Calculations on tetragonal Rh3NiAl4 (P4/mmm, tetragonal) with SCAN yield a reflectance at 589 nm of 47.71 %, a refractive index at 589 nm of 2.599, an extinction coefficient at 589 nm of 2.632, a refractive index at 193 nm of 2.406 and an extinction coefficient at 193 nm of 1.677. Calculations on orthorhombic CaZrO3 with HSE06+BSE yield a reflectance at 589 nm of 13.43 % and a refractive index at 589 nm of 2.157. Measurements on CaZrO3 (Pnma) find a refractive index of 2.05 (orthorhombic perovskite, at 589 nm, least principal value). Calculations on tetragonal Rb2CuAuCl6 (I4/mmm, tetragonal) with GGA-PBEsol (remark: doubtful: two programs disagree under PBEsol) yield a reflectance at 589 nm of 15.40 % and an extinction coefficient at 589 nm of 0.905. With r²SCAN, we obtain for monoclinic Sc2Pd4Zn3 (C2/m, monoclinic) a reflectance at 589 nm of 55.78 %, a refractive index at 589 nm of 2.302, an extinction coefficient at 589 nm of 3.149, a refractive index at 193 nm of 1.394 and an extinction coefficient at 193 nm of 2.054. With r²SCAN, we obtain for V4Se3S (Pm) a reflectance at 589 nm of 47.72 %, a refractive index at 589 nm of 3.355, a refractive index at 193 nm of 1.907 and an extinction coefficient at 193 nm of 2.288. Calculations on a tantalum dopant on a zirconium site (Ta_{Zr}) in rhombohedral Na2ZrTeO6 (R-3, rhombohedral) (1 in 4) with r²SCAN yield a reflectance at 589 nm of 8.403 %, a refractive index at 589 nm of 1.815, an extinction coefficient at 589 nm of 0.042, a refractive index at 193 nm of 2.047 and an extinction coefficient at 193 nm of 1.103. Calculations on In6GaBi (P4/mmm) with r²SCAN yield a reflectance at 589 nm of 85.54 %, a refractive index at 589 nm of 1.536, an extinction coefficient at 589 nm of 6.005, a refractive index at 193 nm of 0.152 and an extinction coefficient at 193 nm of 1.968. With GGA-PBEsol, we obtain for Sr2Pd5AuGa2 (P4mm) a reflectance at 589 nm of 60.79 %, a refractive index at 589 nm of 2.133, an extinction coefficient at 589 nm of 3.456, a refractive index at 193 nm of 1.134 and an extinction coefficient at 193 nm of 1.153. With GGA-PBEsol, we obtain for rhombohedral In2MnMoO6 (R3, rhombohedral) a reflectance at 589 nm of 13.48 %, a refractive index at 589 nm of 2.091, an extinction coefficient at 589 nm of 0.335, a refractive index at 193 nm of 1.787 and an extinction coefficient at 193 nm of 1.277. With HSE06+BSE, we obtain for BeS (P42/mnm) a reflectance at 589 nm of 16.06 % and a refractive index at 589 nm of 2.338. With TASK, we obtain for a molybdenum dopant on a scandium site (Mo_{Sc}) in cubic Sc4C3 (I-43d, cubic) (1 in 16) a reflectance at 589 nm of 40.91 %, a refractive index at 589 nm of 4.095, an extinction coefficient at 589 nm of 1.326, a refractive index at 193 nm of 2.030 and an extinction coefficient at 193 nm of 1.697. Calculations on monoclinic Ir2SnPb7 (Cm, monoclinic) with GGA-PBEsol yield a reflectance at 589 nm of 64.47 %, a refractive index at 589 nm of 3.080, an extinction coefficient at 589 nm of 4.246, a refractive index at 193 nm of 0.690 and an extinction coefficient at 193 nm of 2.162. Calculations on triclinic SnPtTe2S2 (P-1, triclinic) with OFR2 yield a reflectance at 589 nm of 49.03 %, a refractive index at 589 nm of 3.951, an extinction coefficient at 589 nm of 2.549, a refractive index at 193 nm of 1.354 and an extinction coefficient at 193 nm of 2.062. Calculations on a neutral gallium vacancy defect (Vac_{Ga}) in orthorhombic GaAl3P4 (Pmm2, orthorhombic) (under -0.75% of biaxial strain in the (100) plane ({110} on the underlying cubic axes), 32-atom cell) with PBEsol+D3(BJ) (remark: doubtful: the moment doesn't fit the electron count, so bands are partly filled on this k-mesh) yield a reflectance at 589 nm of 22.74 %, a refractive index at 589 nm of 2.816, an extinction coefficient at 589 nm of 0.132, a refractive index at 193 nm of 1.186 and an extinction coefficient at 193 nm of 2.635. With v2-sregTM, we obtain for tetragonal SrAu3Ga (P4/nmm, tetragonal) a reflectance at 589 nm of 65.21 %, a refractive index at 589 nm of 1.948, an extinction coefficient at 589 nm of 3.703, a refractive index at 193 nm of 1.198 and an extinction coefficient at 193 nm of 1.517. With HSE06+BSE, we obtain for cotunnite-type ZrO2 (Pnma, orthorhombic) a reflectance at 589 nm of 18.08 % and a refractive index at 589 nm of 2.479. In experiments on ZrO2 (phase not stated), the refractive index is 2.15. With GGA-PBEsol, we obtain for a neutral vanadium vacancy defect (Va_{V}) (next to 6 O) in monoclinic MgV3O4F4 (Pm, monoclinic) (24-atom cell) a reflectance at 589 nm of 9.200 %, a refractive index at 589 nm of 1.693, an extinction coefficient at 589 nm of 0.454, a refractive index at 193 nm of 1.840 and an extinction coefficient at 193 nm of 0.882. Calculations on tetragonal In4Sn2GaBi (P-4m2, tetragonal) with GGA-PBEsol yield a reflectance at 589 nm of 86.06 %, a refractive index at 589 nm of 1.654, an extinction coefficient at 589 nm of 6.357, a refractive index at 193 nm of 0.206 and an extinction coefficient at 193 nm of 1.928. Calculations on tetragonal Ba2PbPdO4 (I4/mmm, tetragonal) with DFT-LDA yield a reflectance at 589 nm of 40.97 %, a refractive index at 589 nm of 3.560, an extinction coefficient at 589 nm of 1.825, a refractive index at 193 nm of 1.823 and an extinction coefficient at 193 nm of 0.944. With r²SCAN, we obtain for tetragonal PdAu3Cu4Sn4 (I4mm, tetragonal) a reflectance at 589 nm of 72.18 %, a refractive index at 589 nm of 1.917, an extinction coefficient at 589 nm of 4.366, a refractive index at 193 nm of 1.049 and an extinction coefficient at 193 nm of 1.806. With GGA-PBEsol, we obtain for an antimony dopant on a bismuth site (Sb_{Bi}) in cubic BaInBi4 (F-43m, cubic) (6.25% Sb) a reflectance at 589 nm of 70.82 %, a refractive index at 589 nm of 2.027, an extinction coefficient at 589 nm of 4.316, a refractive index at 193 nm of 0.551 and an extinction coefficient at 193 nm of 1.894. Calculations on monoclinic W2HfTiSi2Ge6 (C2, monoclinic) with mBEEF yield a reflectance at 589 nm of 53.19 %, a refractive index at 589 nm of 4.416, an extinction coefficient at 589 nm of 2.899, a refractive index at 193 nm of 1.719 and an extinction coefficient at 193 nm of 3.453. With HSE, we obtain for monoclinic Zn2YIn3Ge2N8 (C2, monoclinic) a reflectance at 589 nm of 20.73 %, a refractive index at 589 nm of 2.671, an extinction coefficient at 589 nm of 0.057, a refractive index at 193 nm of 2.619 and an extinction coefficient at 193 nm of 1.282. With SOGGA, we obtain for cubic MgZrAuIn (F-43m, cubic) a reflectance at 589 nm of 46.12 %, a refractive index at 589 nm of 3.384, an extinction coefficient at 589 nm of 2.429, a refractive index at 193 nm of 1.126 and an extinction coefficient at 193 nm of 2.491.